rhombohedral Sn₂PSe₂ (R3̄m) (-0.8% uniaxial strain along [11-20]) was studied in rev-vdW-DF2, where its calculated energy band gap equals 0.00 eV.
Within WC, CsWSO6 (P312) is found to have a DOS within ~0.2 eV of EF of 0.231 states/eV per atom.
monoclinic Nb₃VS₁₀ (Pm) was studied in PBEsol, where its average electron effective mass equals 0.88 m_e.
Within mTASK, tetragonal gallium(III) sulfide (I4₁md) (+1% uniaxial strain along [001]) is found to have a calculated energy band gap of 4.17 eV. Experiment gives unstrained Ga2S3 (α, monoclinic, Cc) an optical gap of 3.44 eV.